DFT results

Task: estimate the DFT (PBEsol) result for Cu2CdSiS2Te2 (C2, #5).
Answer: calculated widest gap near the Fermi level 0.598 eV and calculated gap between filled and empty levels 0.598 eV

Task: estimate the r2SCAN meta-GGA result for Ca6SnSiNF (F-43m, #216).
Answer: volume 22.6 Å³/atom

Q: What does HSE06 hybrid DFT give for Sc8C4N (R-3m, #166)?
A: The bulk modulus is 114 GPa.

Task: estimate the SevenNet-l3i5 (machine-learned potential) result for Be_Mg in AlB2-type MgB2 (P6/mmm, #191) (substitution level 1/24).
Answer: substitution energy 0.77 eV